First-principles data

CaNi₂Si₂ (space group I4/mmm) (monocrystalline, zero surface specularity, mean over crystallographic orientations) was studied in RPBE + a Boltzmann size-effect model (remark: not checked against measurements; its bulk resistivity comes from a calculation that missed its lab check), where its resistivity of a 5 nm wide square wire at 295 K equals 33.1 μΩ cm, its resistivity of a 10 nm wide square wire at 295 K equals 23.2 μΩ cm, its resistivity of a 20 nm wide square wire at 295 K equals 18.3 μΩ cm and its resistivity of a 50 nm wide square wire at 295 K equals 15.5 μΩ cm.